Simulation summary

Formula; Symmetry; System; Theory; Remark; Result
a free-standing (110) film of 8 cation layers cut from monoclinic (P21/c) Hf0.5Zr0.5O2; -; Hf and Zr in alternate planes, with 5 H2O taken up on each face per 38 Å² cell; r2SCAN on r2SCAN+rVV10 geometries; "not checked against measurements; some molecules are loosely bound and turn easily; sensitive to the arrangement of H"; magnitude of the difference between its faces' vacuum levels 0.24 eV
4H-SiC; P63mc; Li on Si's site, 4H polytype, quasi-cubic (k) Si site, charge -3; HSE06; -; "on-site force constant of Li (softest direction) 6.6 eV/Å²; on-site force constant of Li (intermediate direction) 7.5 eV/Å²; on-site force constant of Li (stiffest direction) 7.5 eV/Å²"
bare Si(100) p(2×2) surface with tilted dimers; -; "C atom (bonded to H and 2 C; one of 2 alike) of intact adsorbed Pt(MeCp)Me3, adsorbate coverage of 0.85 per nm²"; r2SCAN on r2SCAN+rVV10 geometries; "partly dissociated, with a bond stretched by over 18%; at best metastable, as a reacted form is lower"; "Bader charge of C (ground state) 0.01 e; range of the initial-state C 1s shifts over the like atoms (highest less lowest) 0.21 eV"
gaseous TeH(NHMe); -; name: hydrido(methylamido)tellurium; ωB97X-D3(BJ); -; "Te-H distance (center to ligand) 1.667 Å; Te-N distance 2.004 Å; H-Te-N angle 98 degrees"
the reaction Rh(CH2CHCH2)3* → Rh(CH2CHCH2)2(CH2CHCH)* + H* on Rh(111) precovered with 12.7 H per nm²; -; 1.57 nm² cell; harmonic transition-state theory on RPBE//rev-vdW-DF2; "may be too fast, as any rise to the separated fragments isn't counted; the reactant is unbound in this method, so this means little"; "log10 of the forward rate constant in s⁻¹ (200 °C) 6.8; log10 of the forward rate constant in s⁻¹ (300 °C) 7.8; log10 of the forward rate constant in s⁻¹ (400 °C) 8.5"
Ca interstitial defect in hydrogenated a-C with 36 at.% H; -; in charge state +2, E_F = (E_VBM + E_CBM)/2, averaged over the most favourable site per cell; DD-PBE0 on r2SCAN geometries; "not checked against measurements; the glass is a bond-switching model; the glass settled further in some cells"; solution energy (against a free Ca atom) 0.00 eV
a-SiO2 (4.1 OH/nm²); -; reaction OH* + MeSO3H → O3SMe* + H2O (MeSO3H = methanesulfonic acid), surface cell area 1.45 nm²; ωB97M-V//r2SCAN+rVV10 with a CCSD(T) cluster correction; "not checked against measurements; one patch of a glass that a learned potential made; the slab has a lower form"; "reaction energy (from the separated reactants to the adsorbed products) -0.86 eV; reaction energy (from the separated reactants to the separated products) -0.44 eV; desorption energy of the gaseous product 0.42 eV"
amorphous indium gallium oxide with an atomic In:Ga ratio of 1:2; -; "O atom (bonded to 3 Ga; 3.65 Å from the defect) at an O vacancy (charge +2; the missing O was bonded to 1 In and 2 Ga; nearest metals Ga at 2.1 Å, In at 2.1 Å, Ga at 2.2 Å, Ga at 2.6 Å and Ga at 3.4 Å)"; HSE06 on r2SCAN geometries; "such values missed their lab check; a learned potential made the glass; includes a lasting rearrangement of the glass"; quadrupole coupling C_Q of ¹⁷O 5.93 MHz
SiCl4 on beta-Si3N4 (0001) having 6.0 OH/nm² plus 6.0 NH/nm²; -; intact molecule, surface coverage 0.67 nm^-2; r2SCAN+rVV10; the surface is metastable, as it has a lower form; "deformation energy of the surface 0.00 eV; deformation energy of the adsorbate 0.00 eV; interaction energy of the deformed adsorbate and surface -0.41 eV; nonlocal dispersion term of the adsorption energy -0.29 eV; zero-point energy change on adsorption 0.01 eV; highest harmonic wavenumber of the adsorbate 617 cm-1"
interstitial H in a non-crystalline In-Ga-Zn mixed oxide (In:Ga:Zn = 1:3:6 by moles of metal); -; sample #7, 154 atoms; HISS; "a learned potential made the glass; the activation energy is too high, to judge by measurements"; long-range migration barrier from the deepest site (charge +1) 1.36 eV
Cu (copper); Fm-3m; kink in the close-packed type-B ledge, whose riser is a triangular microfacet, on the (111) surface, for the copper atom having 8 neighbors in a 3.03 Å radius, on the unreconstructed high-index (9 11 5) face with one kink every 6.3 Å and 7.3 Å wide terraces; PBEsol; -; "outward displacement from the bulk site (normal to the vicinal surface) -0.08 Å; mean change in its bond lengths from the bulk -1.2 %; centre of its occupied d states (relative to the Fermi level) -2.51 eV"
bare Ru(0001); -; "reaction Hf(MeCp)2Me(OMe) → C14H19HfO* + H* (by C-H scission; Hf(MeCp)2Me(OMe) = methoxo(methyl)bis(methylcyclopentadienyl)hafnium) at a full inhibitor layer of aniline (bound by aniline → C6H6N* + ½ H2; 1.9 per nm²), 1.57 nm² cell, gas at 10 Pa"; transition-state theory on optB88-vdW//r2SCAN+rVV10; "not checked against measurements; with estimated vibrations"; "Arrhenius activation energy of the reaction from the adsorbed state (250 °C) 0.57 eV; log10 of the rate constant of the reaction from the adsorbed state in s⁻¹ (250 °C) 5.0; log10 of the reverse rate constant in s⁻¹ (250 °C) 6.0; log10 of the reaction probability per collision (250 °C) -3.3"
ordered Ge0.25Si0.75; P-4m2; K_i defect, ordered phase of the alloy; r2SCAN with HSE06 band edges; "a lower state may be missing; this method missed its lab check"; "highest stable charge 1 e; lowest stable charge 0.00 e"
Ta2N (tantalum heminitride); P-31m; Si solute, rich limits from the elemental reference phases or the onset of spontaneous vacancy formation, neglecting secondary compound phases; r2SCAN; not checked against measurements; "equilibrium activation energy of diffusion as an interstitial, from its most stable site (Ta-rich) 4.48 eV; equilibrium activation energy of diffusion as an interstitial, from its most stable site (N-rich) 4.94 eV"
lone Mo adatom on the Sn-alloyed Co(0001) surface, with Sn in 25% of top-layer sites; -; -; transition-state theory on RPBE; "not checked against measurements; the adatom is metastable, as it's lower once it enters or rearranges the surface; the added element's arrangement is assumed; the prefactor is assumed, and may be tenfold off"; "rate per path of exchange with a surface atom (25 °C) 4.1e-10 s⁻¹; rate per path of exchange with a surface atom (100 °C) 9.6e-06 s⁻¹; rate per path of exchange with a surface atom (250 °C) 0.91 s⁻¹; rate per path of exchange with a surface atom (400 °C) 520 s⁻¹"
low-density amorphous InGaZnO4 (5.24 g/cm³); -; "O atom (bonded to 1 In, 1 Ga and 1 Zn; 2.71 Å from the defect) at an O vacancy holding one H (charge +1; as H on metal; the missing O was bonded to 2 In, 1 Ga and 1 Zn; nearest metals Ga at 1.8 Å, Zn at 2.0 Å, In at 2.5 Å, In at 3.1 Å and In at 3.7 Å)"; r2SCAN; "not checked against measurements; a learned potential made the glass; without the cell's charged background, about 0.2 eV higher per unit of positive charge; with the core hole its sign may differ"; "initial-state O 1s binding-energy shift (relative to its element's mean in the defect-free film) -0.21 eV; initial-state O 1s binding-energy shift (relative to the same atom without the defect) -0.34 eV"